Compound & Space group & Theory & net magnetic moment μ [Bohr magnetons per atom] \\
\hline
TiWCoCu & Pm & GGA-PBEsol & 0.03 \\
Co$_5$SnAs$_2$ & Immm, #71 & r2SCAN+rVV10 & 0.62 \\
Ge2 Rh2 U1 & I4/mmm & r²SCAN & 0.04 \\
C$_{12}$H$_{12}$Cl$_4$CuN$_2$ & P$\bar{1}$, #2 & BEEF-vdW & 0.03 \\